Computed values

According to HSE06//r2SCAN+rVV10, a single F adatom on clean Si(100)-p(2×2) with buckled dimers (remark: the same calculation in r2SCAN+rVV10 missed its lab check on barriers; may depend on the cell and k-mesh) has a hopping barrier along the easiest diffusion direction of 2.021 eV.
At the HSE06 on r2SCAN geometries level, a Ga atom (bonded to 4 O; 3.63 Å from the defect) at interstitial H (charge +1; as a hydroxyl; nearest metals Zn at 2.5 Å, In at 2.6 Å, Ga at 3.0 Å, In at 3.0 Å and In at 3.2 Å) in amorphous InGaZnO4 (remark: such values missed their lab check; a learned potential made the glass; includes a lasting rearrangement of the glass) shows a nuclear quadrupole coupling constant C_Q of ⁷¹Ga of -21.8 MHz.
At the hybrid DFT (HSE06) level, a Pt interstitial (Pt_{i}) in beta-silicon nitride (charge -1, spin 1/2, about C3h symmetry, nucleus: N with 3 Si at 1.73 to 1.74 Å, 5.99 Å from the atom with the most spin, mean of 6 alike) (remark: this charge is never the stable one) shows an a_iso(¹⁴N) of 0.77 MHz, a ¹⁴N anisotropic hyperfine constant b (A∥ = a + 2b) of 0.08 MHz, a C_Q(¹⁴N) of -2.39 MHz, an EFG asymmetry parameter η of 0.08, a Voronoi spin population of the atom of 0.002 electrons and a local p-channel spin population (PAW-sphere projection) of 0.001 electrons.
According to rev-vdW-DF2//r2SCAN+rVV10, the reaction O-H* + RuO4 → O-RuO3(OH)* at a full inhibitor layer of butyltrihydroxysilane (bound by Si(nBu)(OH)3 + H* → SiC4H11O2* + H2O; 2.8 per nm²) on a-SiO2 with a surface OH coverage of 4.1 per nm² (1.45 nm² cell) (remark: not checked against measurements; one patch of a glass that a learned potential made; the slab has a lower form) has an apparent activation energy relative to the separated reactants of 1.19 eV, an energy barrier with respect to the adsorbed state of 1.52 eV, a ΔE‡ shift of the TS level by the inhibitor (inhibited − uninhibited, best site on each) of 0.48 eV and an energy change of reaction from isolated reactants to adsorbed products of 1.03 eV.
At the optB88-vdW//rev-vdW-DF2 level, HCN adsorbed on the Co/Si termination of CoSi(100) (remark: the same calculation in rev-vdW-DF2 missed its lab check on binding energies) shows a harmonic free energy of adsorption at 10 Pa and 200 °C of 0.01 eV, a harmonic free energy of adsorption at 10 Pa and 300 °C of 0.25 eV and a harmonic free energy of adsorption at 10 Pa and 400 °C of 0.50 eV.
According to rev-vdW-DF2, the balanced reaction RuO4(g) + 8 HCOOH(g) ⟶ Ru(s) + 4 H2O(g) + 4 H2(g) + 8 CO2(g) (remark: this method missed its lab check, putting depositions too far uphill) has a reaction energy (electronic) of -6.28 eV, a ΔG_rxn (200 °C, each gas at 1 bar) of -11.03 eV, a ΔG_rxn (300 °C, each gas at 1 bar) of -11.85 eV and a ΔG_rxn (400 °C, each gas at 1 bar) of -12.68 eV.
According to DFT (PBEsol), the band of the O-H stretch of OH bonded to two Hf (one mode per cell) at the reacting site after the step O-H* + HfBr4 → O-HfBr3* + HBr on OH-covered monoclinic HfO2(-111) (2.3 terminal OH nm⁻², 2.3 bridging OH nm⁻²) (1.3 nm² cell) (remark: the product may have lower forms) has a mean bond length ⟨r⟩ of the stretching bonds of 0.974 Å.
According to DFT (r2SCAN), an ordered alloy with sulfur at a site fraction x = 1/8 on the arsenic sublattice of gallium arsenide (GaAs) (space group No. 216) (neutral Ga8As7S cell of symmetry F-43m, in tension along [111], other stresses relaxed) has a transverse strain ε_[1-10] under an applied tensile strain of 11.9% of -1.9 %, a transverse strain ε_[1-10] under an applied tensile strain of 12.5% of -1.9 % and a transverse strain ε_[1-10] under an applied tensile strain of 15% of -2.1 %.
At the r2SCAN + T-matrix and Boltzmann transport level, Au on Al's site in alpha-Al2O3 (space group R-3c) (charge -2, Au relaxed off the site, no free-carrier scattering, averaged over directions) (remark: this method missed its lab check on dopants that give free carriers; the defect's scattering is probably a little low) shows a κ_lat(300 K) at a defect concentration of 1×10¹⁷ cm⁻³ of 39.4 W/(m K), a lattice thermal conductivity at 300 K for a defect concentration of 1 × 10¹⁸ cm⁻³ of 38.9 W/(m K), a phonon contribution to the thermal conductivity at 300 K with 1 × 10¹⁹ defects per cm³ of 35.8 W/(m K), a lattice thermal conductivity κ_L (300 K, 1e20 defects/cm³) of 24.4 W/(m K) and a κ_lat(300 K) at a defect concentration of 1×10²¹ cm⁻³ of 8.65 W/(m K).
According to RPBE ΔSCF on r2SCAN+rVV10 geometries, a Cl atom (bonded to 3 Mo of the surface; one of 3 alike) of reacted PCl3 (split into P (on Mo) and 3 × Cl (on Mo)) on bare Mo(110) surface (coverage 0.89 per nm²) (remark: not checked against measurements; other products may be lower) has a Cl 2p3/2 CLS vs. P-bonded Cl in gas-phase PCl3 (WF of the adsorbate-free surface added) of -2.50 eV.
At the hybrid DFT (HSE06) level, Ni incorporated on the Si sublattice (NiSi) in 4H-silicon carbide (space group No. 186) (in its lowest form at each charge) (remark: not checked against measurements) shows a formation energy relative to the unstrained crystal at -1.5% hydrostatic volume strain, defect charge 0 of 40 meV, a formation energy relative to the unstrained crystal at +1.5% hydrostatic volume strain, defect charge 0 of -41 meV, a strain-induced shift in formation energy under -2% in-plane biaxial strain on (001), charge state q = 0 of -3 meV, a change in defect formation energy at -1% strain under uniaxial stress along [100] for charge state 0, most favorable orientation of -51 meV and a change in defect formation energy at +1% strain under uniaxial stress along [100] for charge state 0, most favorable orientation of -53 meV.
At the a collision-limit estimate on PBE0-D3(BJ) level, the gas-phase reaction Zr(NMe2)3(dmae) → Zr(NMe2)3 + dmae (dmae: 2-dimethylaminoethoxo) (remark: not checked against measurements) shows a log₁₀ of the upper-bound high-pressure-limit rate coefficient in s⁻¹ at 200 °C of -31.9, a log₁₀ of the upper-bound high-pressure-limit rate coefficient in s⁻¹ at 300 °C of -22.7 and a log₁₀ of the upper-bound high-pressure-limit rate coefficient in s⁻¹ at 400 °C of -16.2.